Simulation summary

decomposition of surface-bound cyclo[C(C(C)(CH3))CHCHC(C)CHCH] to adsorbed cyclo[C(C(C)(CH3))CHCC(C)CHCH] and adsorbed H over Ru(10-11) by harmonic transition-state theory on r2SCAN+rVV10//rev-vdW-DF2 (remark: the same calculation in rev-vdW-DF2 missed its lab check on barriers) -> log10 of the forward rate constant in s⁻¹ (200 °C) 6.9, log10 of the forward rate constant in s⁻¹ (300 °C) 8.0, log10 of the forward rate constant in s⁻¹ (400 °C) 8.8, log10 of the backward rate constant in s⁻¹ (300 °C, per site at unit coverages) 7.0
surface reaction CHC_ads → C2_ads + H_ads on single-crystal Mo(110) by harmonic transition-state theory on rev-vdW-DF2 (remark: this method missed its lab check on barriers) -> log10 of the forward rate constant in s⁻¹ (200 °C) 3.8, log10 of the forward rate constant in s⁻¹ (300 °C) 5.5, log10 of the forward rate constant in s⁻¹ (400 °C) 6.6, log10 of the backward rate constant in s⁻¹ (300 °C, per site at unit coverages) 3.4
reaction RhO(hfac)* → Rh(hfac)* + O* on Rh(111), hfac: hexafluoroacetylacetonate by harmonic transition-state theory on RPBE//rev-vdW-DF2 -> log10 of the forward rate constant in s⁻¹ (200 °C) 8.0, log10 of the forward rate constant in s⁻¹ (300 °C) 9.0, log10 of the forward rate constant in s⁻¹ (400 °C) 9.6, log10 of the backward rate constant in s⁻¹ (300 °C, per site at unit coverages) 9.8
surface decomposition of CH2N* to CH2* + N* on the Al termination of θ-CuAl2(001) by harmonic transition-state theory on RPBE//rev-vdW-DF2 -> log10 of the forward rate constant in s⁻¹ (200 °C) 2.4, log10 of the forward rate constant in s⁻¹ (300 °C) 4.3, log10 of the forward rate constant in s⁻¹ (400 °C) 5.7, log10 of the backward rate constant in s⁻¹ (300 °C, per site at unit coverages) -4.3
reaction Al(CH3CH(CH3)O)(N(CH3)2)* → Al(CH3CH(CH3)O)* + N(CH3)2* on Al-terminated γ-TiAl(110) by harmonic transition-state theory on r2SCAN+rVV10//rev-vdW-DF2 (remark: the same calculation in rev-vdW-DF2 missed its lab check on barriers; the slab's lower magnetic state isn't used) -> log10 of the forward rate constant in s⁻¹ (200 °C) 1.7, log10 of the forward rate constant in s⁻¹ (300 °C) 3.9, log10 of the forward rate constant in s⁻¹ (400 °C) 5.4, log10 of the backward rate constant in s⁻¹ (300 °C, per site at unit coverages) 8.5
dissociation of adsorbed cyclo[CH2CH2CH2CH2CH2CH2CH2CH] into cyclo[CH2CH2CH2CH2CH2CH2CHCH]* and H* on Ir(111) by harmonic transition-state theory on r2SCAN+rVV10//rev-vdW-DF2 (remark: the same calculation in rev-vdW-DF2 missed its lab check on barriers) -> log10 of the forward rate constant in s⁻¹ (200 °C) 9.9, log10 of the forward rate constant in s⁻¹ (300 °C) 10.5, log10 of the forward rate constant in s⁻¹ (400 °C) 11.0, log10 of the backward rate constant in s⁻¹ (300 °C, per site at unit coverages) 5.1
elementary step H2* + F* → HF* + H* on Al3Ti(110) with Al termination by harmonic transition-state theory on rev-vdW-DF2 (remark: this method missed its lab check on barriers; the saddle has no imaginary mode on a rigid slab; DFT didn't follow the whole path) -> log10 of the forward rate constant in s⁻¹ (200 °C, per site at unit coverages) -3.8, log10 of the forward rate constant in s⁻¹ (300 °C, per site at unit coverages) -1.6, log10 of the forward rate constant in s⁻¹ (400 °C, per site at unit coverages) 0.0, log10 of the backward rate constant in s⁻¹ (300 °C, per site at unit coverages) 10.4
reaction SiCl* → Cl* + Si* on Si-terminated ZrSi2(021) (axes c < a < b) by harmonic transition-state theory on rev-vdW-DF2 (remark: this method missed its lab check on barriers) -> log10 of the forward rate constant in s⁻¹ (200 °C) 5.8, log10 of the forward rate constant in s⁻¹ (300 °C) 7.0, log10 of the forward rate constant in s⁻¹ (400 °C) 7.8, log10 of the backward rate constant in s⁻¹ (300 °C, per site at unit coverages) 3.8
step in which adsorbed Co(CH2CHCH2) and adsorbed O react to give adsorbed Co(CH2CHCH) and adsorbed OH on Co(0001) by harmonic transition-state theory on rev-vdW-DF2 (remark: this method missed its lab check on barriers) -> log10 of the forward rate constant in s⁻¹ (200 °C, per site at unit coverages) 2.0, log10 of the forward rate constant in s⁻¹ (300 °C, per site at unit coverages) 3.9, log10 of the forward rate constant in s⁻¹ (400 °C, per site at unit coverages) 5.3, log10 of the backward rate constant in s⁻¹ (300 °C, per site at unit coverages) 5.2
*NH2 → *NH + *H on the Co/Si-terminated CoSi2(110) facet by harmonic transition-state theory on r2SCAN+rVV10//rev-vdW-DF2 (remark: the same calculation in rev-vdW-DF2 missed its lab check on barriers) -> log10 of the forward rate constant in s⁻¹ (200 °C) 1.8, log10 of the forward rate constant in s⁻¹ (300 °C) 3.8, log10 of the forward rate constant in s⁻¹ (400 °C) 5.2, log10 of the backward rate constant in s⁻¹ (300 °C, per site at unit coverages) 2.9
*SiCl2CH2CHCH2 → *SiClCH2CHCH2 + *Cl on the Ni/Si-terminated NiSi(111) facet by harmonic transition-state theory on optB88-vdW//rev-vdW-DF2 (remark: the same calculation in rev-vdW-DF2 missed its lab check on barriers) -> log10 of the forward rate constant in s⁻¹ (200 °C) 11.2, log10 of the forward rate constant in s⁻¹ (300 °C) 11.5, log10 of the forward rate constant in s⁻¹ (400 °C) 11.7
dissociation of adsorbed Cp into adsorbed cyclo[CCHCHCHCH] and an adsorbed H atom on the Si-terminated NiSi2(111) surface by harmonic transition-state theory on r2SCAN+rVV10//rev-vdW-DF2 (remark: the same calculation in rev-vdW-DF2 missed its lab check on barriers) -> log10 of the forward rate constant in s⁻¹ (200 °C) 0.2, log10 of the forward rate constant in s⁻¹ (300 °C) 2.3, log10 of the forward rate constant in s⁻¹ (400 °C) 3.7, log10 of the backward rate constant in s⁻¹ (300 °C, per site at unit coverages) 1.9